Simulation summary

At the rev-vdW-DF2 level, CaSn2P2 in R-3m, #166 (remark: doubtful) shows a refractive index at 589 nm of 4.769.